Calculated properties

We ran binary-encounter-Bethe (BEB) theory on G0W0 levels//ωB97X-D3(BJ) on gaseous InH(NMe2)2 (name: bis(dimethylamido)hydridoindium) (remark: not checked against measurements) and found that its total electron impact ionisation cross-section at 8 eV is 0.0506 Å², its total electron impact ionisation cross-section at 10 eV is 0.747 Å², its total electron impact ionisation cross-section at 12 eV is 1.72 Å², its total electron impact ionisation cross-section at 15 eV is 3.85 Å², its total electron impact ionisation cross-section at 20 eV is 8.67 Å² and its total electron impact ionisation cross-section at 30 eV is 15.6 Å².
When gaseous Si(NHMe) (name: (methylamido)silicon) is calculated with binary-encounter-Bethe (BEB) theory on G0W0 levels//ωB97X-D3(BJ) (remark: not checked against measurements), the total electron impact ionisation cross-section at 8 eV is 0.316 Å², the total electron impact ionisation cross-section at 10 eV is 0.833 Å², the total electron impact ionisation cross-section at 12 eV is 1.64 Å², the total electron impact ionisation cross-section at 15 eV is 2.88 Å², the total electron impact ionisation cross-section at 20 eV is 4.99 Å² and the total electron impact ionisation cross-section at 30 eV is 7.71 Å².
When gaseous Cu(allyl) (name: (allyl)copper) is calculated with binary-encounter-Bethe (BEB) theory on G0W0 levels//ωB97X-D3(BJ) (remark: not checked against measurements), the total electron impact ionisation cross-section at 8 eV is 0.0411 Å², the total electron impact ionisation cross-section at 10 eV is 0.449 Å², the total electron impact ionisation cross-section at 12 eV is 1.14 Å², the total electron impact ionisation cross-section at 15 eV is 2.54 Å², the total electron impact ionisation cross-section at 20 eV is 4.97 Å² and the total electron impact ionisation cross-section at 30 eV is 8.48 Å².
When gaseous Ni(C2H4) (name: (ethylene)nickel) is calculated with binary-encounter-Bethe (BEB) theory on G0W0 levels//ωB97X-D3(BJ) (remark: not checked against measurements), the total electron impact ionisation cross-section at 8 eV is 0.290 Å², the total electron impact ionisation cross-section at 10 eV is 0.975 Å², the total electron impact ionisation cross-section at 12 eV is 1.75 Å², the total electron impact ionisation cross-section at 15 eV is 3.05 Å², the total electron impact ionisation cross-section at 20 eV is 5.23 Å² and the total electron impact ionisation cross-section at 30 eV is 8.28 Å².
We ran binary-encounter-Bethe (BEB) theory on G0W0 levels//ωB97X-D3(BJ) on gaseous Ti(NEt2) (name: (diethylamido)titanium) (remark: not checked against measurements; a ground state's spin is unsure) and found that its total electron impact ionisation cross-section at 8 eV is 0.891 Å², its total electron impact ionisation cross-section at 10 eV is 2.14 Å², its total electron impact ionisation cross-section at 12 eV is 3.32 Å², its total electron impact ionisation cross-section at 15 eV is 5.63 Å², its total electron impact ionisation cross-section at 20 eV is 9.87 Å² and its total electron impact ionisation cross-section at 30 eV is 15.6 Å².
We ran binary-encounter-Bethe (BEB) theory on G0W0 levels//ωB97X-D3(BJ) on gaseous MoOCl(NMe2) (name: chloro(dimethylamido)oxomolybdenum) (remark: not checked against measurements; a ground state's spin is unsure) and found that its total electron impact ionisation cross-section at 8 eV is 0.00933 Å², its total electron impact ionisation cross-section at 10 eV is 0.299 Å², its total electron impact ionisation cross-section at 12 eV is 0.982 Å², its total electron impact ionisation cross-section at 15 eV is 3.03 Å², its total electron impact ionisation cross-section at 20 eV is 7.09 Å² and its total electron impact ionisation cross-section at 30 eV is 12.7 Å².
We ran binary-encounter-Bethe (BEB) theory on Hartree-Fock orbitals with an ωB97M-V threshold on gaseous Ru(C2H4) (name: (ethylene)ruthenium) (remark: not checked against measurements) and found that its total electron impact ionisation cross-section at 8 eV is 0.136 Å², its total electron impact ionisation cross-section at 10 eV is 0.888 Å² and its total electron impact ionisation cross-section at 12 eV is 1.98 Å².
When gaseous As(NH2)2 (name: diamidoarsenic) is calculated with binary-encounter-Bethe (BEB) theory on G0W0 levels//ωB97X-D3(BJ) (remark: not checked against measurements), the total electron impact ionisation cross-section at 8 eV is 0.158 Å², the total electron impact ionisation cross-section at 10 eV is 0.566 Å², the total electron impact ionisation cross-section at 12 eV is 1.22 Å², the total electron impact ionisation cross-section at 15 eV is 2.53 Å², the total electron impact ionisation cross-section at 20 eV is 4.63 Å² and the total electron impact ionisation cross-section at 30 eV is 7.53 Å².
When gaseous WS (name: tungsten monosulfide) is calculated with binary-encounter-Bethe (BEB) theory on G0W0 levels//ωB97X-D3(BJ) (remark: not checked against measurements; a ground state's spin is unsure), the total electron impact ionisation cross-section at 8 eV is 0.222 Å², the total electron impact ionisation cross-section at 10 eV is 1.13 Å², the total electron impact ionisation cross-section at 12 eV is 2.37 Å², the total electron impact ionisation cross-section at 15 eV is 4.52 Å², the total electron impact ionisation cross-section at 20 eV is 7.05 Å² and the total electron impact ionisation cross-section at 30 eV is 9.76 Å².
When gaseous MnCp(CO)(NH3) (name: ammine(carbonyl)(cyclopentadienyl)manganese) is calculated with binary-encounter-Bethe (BEB) theory on Hartree-Fock orbitals with an ωB97M-V threshold (remark: not checked against measurements; a ground state's spin is unsure), the total electron impact ionisation cross-section at 8 eV is 0.334 Å², the total electron impact ionisation cross-section at 10 eV is 1.13 Å², the total electron impact ionisation cross-section at 12 eV is 2.15 Å², the total electron impact ionisation cross-section at 15 eV is 3.73 Å², the total electron impact ionisation cross-section at 20 eV is 7.39 Å² and the total electron impact ionisation cross-section at 30 eV is 13.4 Å².
We ran binary-encounter-Bethe (BEB) theory on G0W0 levels//ωB97X-D3(BJ) on gaseous Rh(NH2)2 (name: diamidorhodium) (remark: not checked against measurements) and found that its total electron impact ionisation cross-section at 8 eV is 0.00550 Å², its total electron impact ionisation cross-section at 10 eV is 0.654 Å², its total electron impact ionisation cross-section at 12 eV is 1.81 Å², its total electron impact ionisation cross-section at 15 eV is 3.58 Å², its total electron impact ionisation cross-section at 20 eV is 6.35 Å² and its total electron impact ionisation cross-section at 30 eV is 9.91 Å².
We ran binary-encounter-Bethe (BEB) theory on G0W0 levels//ωB97X-D3(BJ) on gaseous Ta(OMe)2 (name: dimethoxotantalum) (remark: not checked against measurements; a ground state's spin is unsure) and found that its total electron impact ionisation cross-section at 8 eV is 0.639 Å², its total electron impact ionisation cross-section at 10 eV is 1.76 Å², its total electron impact ionisation cross-section at 12 eV is 2.87 Å², its total electron impact ionisation cross-section at 15 eV is 4.77 Å², its total electron impact ionisation cross-section at 20 eV is 8.01 Å² and its total electron impact ionisation cross-section at 30 eV is 12.3 Å².
We ran binary-encounter-Bethe (BEB) theory on G0W0 levels//ωB97X-D3(BJ) on gaseous La(NMe2)2(OH) (name: bis(dimethylamido)(hydroxo)lanthanum) (remark: not checked against measurements) and found that its total electron impact ionisation cross-section at 8 eV is 0.168 Å², its total electron impact ionisation cross-section at 10 eV is 1.14 Å², its total electron impact ionisation cross-section at 12 eV is 2.65 Å², its total electron impact ionisation cross-section at 15 eV is 5.45 Å², its total electron impact ionisation cross-section at 20 eV is 11.1 Å² and its total electron impact ionisation cross-section at 30 eV is 18.9 Å².
When gaseous SiH2(NEtMe) (name: (ethylmethylamido)dihydridosilicon) is calculated with binary-encounter-Bethe (BEB) theory on G0W0 levels//ωB97X-D3(BJ) (remark: not checked against measurements), the total electron impact ionisation cross-section at 8 eV is 0.121 Å², the total electron impact ionisation cross-section at 10 eV is 0.526 Å², the total electron impact ionisation cross-section at 12 eV is 1.10 Å², the total electron impact ionisation cross-section at 15 eV is 2.69 Å², the total electron impact ionisation cross-section at 20 eV is 6.25 Å² and the total electron impact ionisation cross-section at 30 eV is 11.3 Å².
We ran binary-encounter-Bethe (BEB) theory on Hartree-Fock orbitals with an ωB97M-V threshold on gaseous CoCp(chd) (name: (1,3-cyclohexadiene)(cyclopentadienyl)cobalt) (remark: not checked against measurements; its ionization threshold is unsure) and found that its total electron impact ionisation cross-section at 8 eV is 0.154 Å², its total electron impact ionisation cross-section at 10 eV is 0.890 Å², its total electron impact ionisation cross-section at 12 eV is 2.10 Å², its total electron impact ionisation cross-section at 15 eV is 4.43 Å², its total electron impact ionisation cross-section at 20 eV is 9.49 Å² and its total electron impact ionisation cross-section at 30 eV is 17.5 Å².
We ran binary-encounter-Bethe (BEB) theory on G0W0 levels//ωB97X-D3(BJ) on gaseous InMe2(NEtMe) (name: (ethylmethylamido)dimethylindium) (remark: not checked against measurements) and found that its total electron impact ionisation cross-section at 8 eV is 0.0588 Å², its total electron impact ionisation cross-section at 10 eV is 0.555 Å², its total electron impact ionisation cross-section at 12 eV is 1.47 Å², its total electron impact ionisation cross-section at 15 eV is 3.81 Å², its total electron impact ionisation cross-section at 20 eV is 8.93 Å² and its total electron impact ionisation cross-section at 30 eV is 16.2 Å².
We ran binary-encounter-Bethe (BEB) theory on G0W0 levels//ωB97X-D3(BJ) on gaseous Te(iPr)2 (name: diisopropyltellurium) (remark: not checked against measurements) and found that its total electron impact ionisation cross-section at 8 eV is 0.229 Å², its total electron impact ionisation cross-section at 10 eV is 1.15 Å², its total electron impact ionisation cross-section at 12 eV is 2.49 Å², its total electron impact ionisation cross-section at 15 eV is 5.24 Å², its total electron impact ionisation cross-section at 20 eV is 10.7 Å² and its total electron impact ionisation cross-section at 30 eV is 18.2 Å².
We ran binary-encounter-Bethe (BEB) theory on Hartree-Fock orbitals with an ωB97M-V threshold on gaseous PH(NEt2)2 (name: bis(diethylamino)phosphine) (remark: not checked against measurements) and found that its total electron impact ionisation cross-section at 8 eV is 0.0308 Å², its total electron impact ionisation cross-section at 10 eV is 0.588 Å², its total electron impact ionisation cross-section at 12 eV is 1.50 Å², its total electron impact ionisation cross-section at 15 eV is 3.67 Å², its total electron impact ionisation cross-section at 20 eV is 9.79 Å² and its total electron impact ionisation cross-section at 30 eV is 19.3 Å².
We ran binary-encounter-Bethe (BEB) theory on G0W0 levels//ωB97X-D3(BJ) on gaseous TaS (name: tantalum monosulfide) (remark: not checked against measurements; a ground state's spin is unsure) and found that its total electron impact ionisation cross-section at 8 eV is 0.145 Å², its total electron impact ionisation cross-section at 10 eV is 1.04 Å², its total electron impact ionisation cross-section at 12 eV is 2.53 Å², its total electron impact ionisation cross-section at 15 eV is 4.70 Å², its total electron impact ionisation cross-section at 20 eV is 7.19 Å² and its total electron impact ionisation cross-section at 30 eV is 9.79 Å².
When gaseous TiBr (name: titanium monobromide) is calculated with binary-encounter-Bethe (BEB) theory on G0W0 levels//ωB97X-D3(BJ) (remark: not checked against measurements), the total electron impact ionisation cross-section at 8 eV is 0.160 Å², the total electron impact ionisation cross-section at 10 eV is 0.707 Å², the total electron impact ionisation cross-section at 12 eV is 1.95 Å², the total electron impact ionisation cross-section at 15 eV is 3.81 Å², the total electron impact ionisation cross-section at 20 eV is 6.01 Å² and the total electron impact ionisation cross-section at 30 eV is 8.35 Å².
When gaseous Cu(nacnac)(SMe2) (name: (dimethyl sulfide)(N,N'-dimethyl-2,4-pentanediiminato)copper) is calculated with binary-encounter-Bethe (BEB) theory on Hartree-Fock orbitals with an ωB97M-V threshold (remark: not checked against measurements), the total electron impact ionisation cross-section at 8 eV is 0.645 Å², the total electron impact ionisation cross-section at 10 eV is 1.43 Å², the total electron impact ionisation cross-section at 12 eV is 2.48 Å², the total electron impact ionisation cross-section at 15 eV is 4.72 Å², the total electron impact ionisation cross-section at 20 eV is 10.8 Å² and the total electron impact ionisation cross-section at 30 eV is 20.7 Å².
When gaseous Mo(allyl)3 (name: tris(allyl)molybdenum) is calculated with binary-encounter-Bethe (BEB) theory on G0W0 levels//ωB97X-D3(BJ) (remark: not checked against measurements), the total electron impact ionisation cross-section at 8 eV is 0.358 Å², the total electron impact ionisation cross-section at 10 eV is 1.90 Å², the total electron impact ionisation cross-section at 12 eV is 4.00 Å², the total electron impact ionisation cross-section at 15 eV is 7.92 Å², the total electron impact ionisation cross-section at 20 eV is 15.0 Å² and the total electron impact ionisation cross-section at 30 eV is 24.6 Å².
When gaseous Ni(MeCp)2 (name: bis(methylcyclopentadienyl)nickel) is calculated with binary-encounter-Bethe (BEB) theory on G0W0 levels//ωB97X-D3(BJ) (remark: not checked against measurements), the total electron impact ionisation cross-section at 8 eV is 0.237 Å², the total electron impact ionisation cross-section at 10 eV is 1.29 Å², the total electron impact ionisation cross-section at 12 eV is 2.77 Å², the total electron impact ionisation cross-section at 15 eV is 6.23 Å², the total electron impact ionisation cross-section at 20 eV is 13.2 Å² and the total electron impact ionisation cross-section at 30 eV is 23.4 Å².
When gaseous Fe(CO)3(N2) (name: tricarbonyl(dinitrogen)iron) is calculated with binary-encounter-Bethe (BEB) theory on G0W0 levels//ωB97X-D3(BJ) (remark: not checked against measurements), the total electron impact ionisation cross-section at 8 eV is 0.0464 Å², the total electron impact ionisation cross-section at 10 eV is 0.552 Å², the total electron impact ionisation cross-section at 12 eV is 1.11 Å², the total electron impact ionisation cross-section at 15 eV is 1.87 Å², the total electron impact ionisation cross-section at 20 eV is 4.44 Å² and the total electron impact ionisation cross-section at 30 eV is 9.30 Å².
We ran binary-encounter-Bethe (BEB) theory on G0W0 levels//ωB97X-D3(BJ) on gaseous RhCp(CO)(PF3) (name: carbonyl(cyclopentadienyl)(trifluorophosphine)rhodium) (remark: not checked against measurements) and found that its total electron impact ionisation cross-section at 8 eV is 0.0574 Å², its total electron impact ionisation cross-section at 10 eV is 0.693 Å², its total electron impact ionisation cross-section at 12 eV is 1.95 Å², its total electron impact ionisation cross-section at 15 eV is 4.16 Å², its total electron impact ionisation cross-section at 20 eV is 9.04 Å² and its total electron impact ionisation cross-section at 30 eV is 17.1 Å².
When gaseous Zr(NHMe)(NMe2)3 (name: tris(dimethylamido)(methylamido)zirconium) is calculated with binary-encounter-Bethe (BEB) theory on G0W0 levels//ωB97X-D3(BJ) (remark: not checked against measurements), the total electron impact ionisation cross-section at 8 eV is 0.0681 Å², the total electron impact ionisation cross-section at 10 eV is 1.43 Å², the total electron impact ionisation cross-section at 12 eV is 3.28 Å², the total electron impact ionisation cross-section at 15 eV is 7.04 Å², the total electron impact ionisation cross-section at 20 eV is 15.4 Å² and the total electron impact ionisation cross-section at 30 eV is 27.1 Å².
When gaseous Mo(CO)4(py) (name: tetracarbonyl(pyridine)molybdenum) is calculated with binary-encounter-Bethe (BEB) theory on G0W0 levels//ωB97X-D3(BJ) (remark: not checked against measurements), the total electron impact ionisation cross-section at 8 eV is 0.468 Å², the total electron impact ionisation cross-section at 10 eV is 1.77 Å², the total electron impact ionisation cross-section at 12 eV is 3.11 Å², the total electron impact ionisation cross-section at 15 eV is 5.70 Å², the total electron impact ionisation cross-section at 20 eV is 12.1 Å² and the total electron impact ionisation cross-section at 30 eV is 21.7 Å².
We ran binary-encounter-Bethe (BEB) theory on Hartree-Fock orbitals with an ωB97M-V threshold on gaseous Fe(cod) (name: (1,5-cyclooctadiene)iron) (remark: not checked against measurements; spin-contaminated) and found that its total electron impact ionisation cross-section at 8 eV is 0.484 Å², its total electron impact ionisation cross-section at 10 eV is 1.40 Å², its total electron impact ionisation cross-section at 12 eV is 2.45 Å², its total electron impact ionisation cross-section at 15 eV is 4.85 Å², its total electron impact ionisation cross-section at 20 eV is 9.53 Å² and its total electron impact ionisation cross-section at 30 eV is 16.4 Å².
When gaseous Pd(allyl) (name: (allyl)palladium) is calculated with binary-encounter-Bethe (BEB) theory on G0W0 levels//ωB97X-D3(BJ) (remark: not checked against measurements), the total electron impact ionisation cross-section at 8 eV is 0.251 Å², the total electron impact ionisation cross-section at 10 eV is 1.16 Å², the total electron impact ionisation cross-section at 12 eV is 2.45 Å², the total electron impact ionisation cross-section at 15 eV is 4.59 Å², the total electron impact ionisation cross-section at 20 eV is 8.00 Å² and the total electron impact ionisation cross-section at 30 eV is 12.5 Å².
When gaseous Ru(CO)3(PMe3) (name: tricarbonyl(trimethylphosphine)ruthenium) is calculated with binary-encounter-Bethe (BEB) theory on G0W0 levels//ωB97X-D3(BJ) (remark: not checked against measurements), the total electron impact ionisation cross-section at 8 eV is 0.226 Å², the total electron impact ionisation cross-section at 10 eV is 1.32 Å², the total electron impact ionisation cross-section at 12 eV is 2.70 Å², the total electron impact ionisation cross-section at 15 eV is 5.06 Å², the total electron impact ionisation cross-section at 20 eV is 11.2 Å² and the total electron impact ionisation cross-section at 30 eV is 20.2 Å².
When gaseous Cu(NH3) (name: amminecopper) is calculated with binary-encounter-Bethe (BEB) theory on G0W0 levels//ωB97X-D3(BJ) (remark: not checked against measurements), the total electron impact ionisation cross-section at 8 eV is 0.868 Å², the total electron impact ionisation cross-section at 10 eV is 1.70 Å², the total electron impact ionisation cross-section at 12 eV is 2.49 Å², the total electron impact ionisation cross-section at 15 eV is 3.51 Å², the total electron impact ionisation cross-section at 20 eV is 4.90 Å² and the total electron impact ionisation cross-section at 30 eV is 6.81 Å².
We ran binary-encounter-Bethe (BEB) theory on G0W0 levels//ωB97X-D3(BJ) on gaseous Te(NH2)(NHtBu) (name: amido(tert-butylamido)tellurium) (remark: not checked against measurements) and found that its total electron impact ionisation cross-section at 8 eV is 0.0280 Å², its total electron impact ionisation cross-section at 10 eV is 0.892 Å², its total electron impact ionisation cross-section at 12 eV is 2.09 Å², its total electron impact ionisation cross-section at 15 eV is 4.70 Å², its total electron impact ionisation cross-section at 20 eV is 9.75 Å² and its total electron impact ionisation cross-section at 30 eV is 16.7 Å².